PBEsol gives C14 HfOs2 (r2SCAN structure) an areal ballistic conductance for transport normal to the (0001) plane of 0.568 ×10¹⁵ S/m², an areal ballistic conductance for transport normal to the (10-10) plane of 0.385 ×10¹⁵ S/m², an areal ballistic conductance for transport normal to the (11-20) plane of 0.390 ×10¹⁵ S/m² and an areal ballistic conductance for transport normal to the (10-11) plane of 0.445 ×10¹⁵ S/m².
transition-state theory with Eckart tunneling on PW6B95-D3(BJ)//ωB97X-D3(BJ) predicts that the silylation channel of the gas-phase ZnCl2 + SiHCl3 reaction leading to Zn(SiCl3)Cl + HCl (remark: not checked against measurements) has a log10(k∞/cm³ molecule⁻¹ s⁻¹) at 100 °C of -37.7, a log10(k∞/cm³ molecule⁻¹ s⁻¹) at 200 °C of -32.4, a log10(k∞/cm³ molecule⁻¹ s⁻¹) at 300 °C of -29.0 and a log10(k∞/cm³ molecule⁻¹ s⁻¹) at 400 °C of -26.5.
CCSD(T)//ωB97X-D3(BJ) predicts that the gas-phase dissociative electron attachment e⁻ + BeMe → Be + CH3⁻ (remark: not checked against measurements) has a thermodynamic threshold (T = 0 K) of 2.01 eV.
DD-PBE0 on HSE06 geometries gives a vacancy of In next to interstitial H in InGaZnO4 (P2/m) (Ga and Zn ordered in rows, charge -1, spin 1/2, on the In site with 6 O at a mean 2.19 Å, about Cs symmetry, nucleus: Ga with 5 O at 1.87 to 2.20 Å, 4.63 Å from the atom with the most spin, mean of 2 alike) (remark: the isotropic part lacks core polarization) a ⁶⁹Ga isotropic hyperfine coupling of -2.84 MHz and an anisotropic part (A∥ − a_iso)/2 of the ⁶⁹Ga hyperfine interaction of 0.28 MHz.
B3LYP-D4/C-PCM with no outer waters predicts that [HfF5(H2O)2]⁻ dissolved in water (pentagonal bipyramidal, singlet) has a highest normal-mode frequency (harmonic) of 3843 cm⁻¹.
r²SCAN predicts that a free-standing 0.47 nm diameter [111] nanowire of Mo (Im-3m) (3 atoms per repeat, 300 K, current along the wire) (remark: not checked against measurements; the relaxation wasn't fully converged; magnetic here, unlike the bulk, perhaps spuriously; its moments are unsure; functionals differ widely on its moments; another spin state competes) has a ballistic-limit conductance (chemical potential shift Δμ = -0.2 eV) of 4.41 G₀, a ballistic-limit conductance (chemical potential shift Δμ = -0.1 eV) of 3.68 G₀, a ballistic-limit conductance (chemical potential shift Δμ = +0.1 eV) of 4.26 G₀ and a ballistic-limit conductance (chemical potential shift Δμ = +0.2 eV) of 5.07 G₀.
DD-RSH-CAM predicts that a Fe dopant on an Al site (Fe_Al) in corundum (aluminum(III) oxide) (remark: less sure for a partly filled d or f shell; the host's gap may be too wide; this method missed its lab check) has an ε(0/+) − Ev of 1.52 eV, an Ec − ε(0/+) of 8.46 eV, an ε(−/0) − Ev of 5.83 eV and an Ec − ε(−/0) of 4.15 eV.
r2SCAN+rVV10//rev-vdW-DF2 predicts that the elementary step SiHCH2CHCH2* → CH2CHCH2* + SiH* on Si-terminated PtSi(011) (b < a < c setting) (remark: not checked against measurements) has a reaction energy relative to isolated adsorbed species, without coadsorbate interactions of 0.29 eV.
HSE06 on r2SCAN geometries (VASP) predicts that zirconium replacing aluminum at the intrinsic stacking fault on the (111) plane in aluminum monophosphide (AlP) (F-43m, No. 216) (charge +1, relative to its site in the bulk on the polar fault's lower-energy side) (remark: not checked against measurements; uncertain by about 0.005 eV from the potential step across the fault) has an E_site at d = 0.4 Å from the fault center (cation-face side, hexagonal layer) of -0.060 eV, a relative defect energy ΔE at a hexagonal (h) site 2.8 Å from the fault mid-plane towards the anion-polar face of 0.021 eV and a segregation energy in a cubic-stacked layer 3.6 Å from the fault centre towards the cation face of -0.061 eV.
DD-RSH-CAM predicts that Li in an interstitial position (Li_i) in B-diniobium pentoxide (remark: a lower state may be missing; a further charge may be stable; this method missed its lab check) has a highest thermodynamically stable charge state of 1 e and a lowest stable defect charge state of 0.00 e.
r2SCAN+rVV10 predicts that perovskite SrTiO3 with 1 Ta for Ti and 1 N for O in 8 formula units (lowest arrangement found, stress-free, space group P1, pseudocubic axes a ≤ b ≤ c) (remark: not checked against measurements; the cell is polar, so this may be a frozen ferroelectric's response; omits the quantum motion that keeps real SrTiO3 non-polar; includes local shifts around the defects) has an ionic polarization P_ion (nominal charges) of 11.5 μC/cm².
rev-vdW-DF2//r2SCAN+rVV10 gives the reaction SiMe3(OMe) → SiMe3* + OMe* (SiMe3(OMe) = methoxytrimethylsilane) on clean W(110) (1.13 nm² cell) (remark: not checked against measurements) a reaction energy from the separated reactants to the adsorbed products, with the surface annealed of -1.83 eV.
HSE06 on r2SCAN geometries gives a Zn atom (bonded to 4 O; 3.95 Å from the defect) at an O vacancy holding two H (charge +2; as one H on metal and a hydroxyl; the missing O was bonded to 2 In and 2 Ga; nearest metals Ga at 1.8 Å, Ga at 2.2 Å, In at 2.4 Å, In at 2.5 Å and Zn at 3.5 Å) in amorphous 4:2:3 indium-gallium-zinc oxide (remark: such values missed their lab check; a learned potential made the glass) a ⁶⁷Zn NMR quadrupolar coupling parameter C_Q of 19.8 MHz.
RPBE//r2SCAN+rVV10 gives the reaction C (adatom) + Ge (top layer) → C (top layer) + Ge (adatom) (incorporation of an adatom) on clean Si(001)-2×1, with its top layer of Ge (2.36 nm² cell) (remark: not checked against measurements; includes a rearrangement of the surface) an E_inc (negative = favorable) of -1.42 eV.
PBEsol predicts that CdSnO3 crystallized in a perovskite lattice (stress-free, space group Pnma, pseudocubic axes a ≤ b ≤ c) has a cell parameter a of 3.914 Å, a unit cell parameter b of 3.914 Å, a unit cell parameter c of 3.957 Å and a V_cell/Z of 60.60 Å³.
PBEsol predicts that a free-standing 1.2 nm thick (110) film of CoAl (Pm-3m) (6 atomic layers, with 8.9 H atoms/nm² adsorbed in an ordered layer on the top face, 300 K, current along [001]) (remark: not checked against measurements) has a ballistic conductance per width G/W at -0.2 eV relative to the Fermi level of 11.1 G₀/nm, a ballistic conductance per width G/W at -0.1 eV relative to the Fermi level of 10.7 G₀/nm, a ballistic conductance per width G/W at +0.1 eV relative to the Fermi level of 8.28 G₀/nm and a ballistic conductance per width G/W at +0.2 eV relative to the Fermi level of 8.31 G₀/nm.
r2SCAN with half a core hole predicts that the mean spectrum of 8 random O atoms in amorphous In-Ga-Zn oxide (In:Ga:Zn = 1:2:1) (defect-free, quenched sample 1, 1 eV broadening, energy scale calibrated to ZnO's measured peak) (remark: such values missed their lab check; a learned potential made the glass) has an O K-edge XANES onset energy at σ = 0.25 Mb of 532.11 eV, a centre of gravity of the oxygen K-edge X-ray absorption spectrum over 528–548 eV of 538.83 eV and an energy of the absorption maximum in the single-peaked O K-edge spectrum of 536.8 eV.
B2GP-PLYP-D3(BJ)//ωB97X-D3(BJ) predicts that F-atom loss on electron ionization of gaseous RhF(CO)2 (products: Rh(CO)2⁺ + F + 2 e⁻) (remark: not checked against measurements; a ground state's spin is unsure) has a thermodynamic threshold (T = 0 K) of 12.32 eV.
ωB97X-D3(BJ) gives gaseous Hhfac⁺ (doublet, cation of: hexafluoroacetylacetone (enol)) a r(O–H) of 1.036 Å and a r(C–H) of 1.096 Å.
HISS gives interstitial O in non-crystalline Ga-Zn oxide of metal ratio Ga:Zn = 5:1 (at a site where it rests at charge 0 as a peroxide ion, with O bonded to Ga at 1.94 Å, Ga at 2.27 Å, and O bonded to Ga at 1.92 Å, Zn at 2.25 Å, Ga at 2.32 Å, Fermi level at the conduction band minimum, against ½O2) (remark: a learned potential made the glass; not checked against measurements, and a related check on crystals missed; a single hole may be bound too weakly; one site in one model) a defect formation energy, q = -1 of -1.01 eV.
HSE06 gives Zr-doped Pca21 HfO2, 75% of cation sites, with (100)-layered dopants occupying adjacent cation planes in sequence (stress-free, Zr24Hf8O64 cell) (remark: not checked against measurements) a BH of 213 GPa and a G_VRH of 112 GPa.
LAK on r2SCAN geometries gives the 12 In atoms in amorphous indium zinc oxide with an atomic In:Zn ratio of 1:5 (defect-free, quenched sample 1) (remark: such values missed their lab check, which had only other elements; a learned potential made the glass) a mean absolute C_Q(¹¹⁵In) (all sites) of 191 MHz, a mean absolute ¹¹⁵In quadrupolar coupling constant C_Q over the 8 sites coordinated by 5 O atoms of 204 MHz and a mean absolute ¹¹⁵In quadrupolar coupling constant C_Q over the 4 sites coordinated by 6 O atoms of 164 MHz.
CCSD(T)//ωB97X-D3(BJ) predicts that the reaction CH3CF=CH2(g) + e⁻ → CH3CCH2⁻(g) + F(g) (parent molecule: 2-fluoropropene) (remark: not checked against measurements) has a thermodynamic threshold (T = 0 K) of 4.65 eV.
r2SCAN + transition-state theory with r2SCAN vibrations predicts that pentatungsten trisilicide (W5Si3) (I4/mcm, No. 140) (0.2 at.% excess Si) (remark: this method missed its lab check on diffusion in compounds; leaves out a mechanism that could be faster; a lower path may exist) has an in-plane (basal) diffusion activation energy Q at 300 °C for net transport of entire formula units (not tracer diffusion) of 4.86 eV, a log10[Df.u. (cm² s⁻¹)] for net mass transport, not tracer diffusion, at 100 °C, ⊥ c of -67.8, a log10[Df.u. (cm² s⁻¹)] for net mass transport, not tracer diffusion, at 300 °C, ⊥ c of -44.8, a log10[Df.u. (cm² s⁻¹)] for net mass transport, not tracer diffusion, at 400 °C, ⊥ c of -38.5, a frequency factor for net diffusion of entire formula units perpendicular to the c axis (not tracer diffusion) of 0.008 cm²/s and a basal-plane activation volume for net diffusive transport of whole formula units (not tracer diffusion) of -0.70 atomic volumes.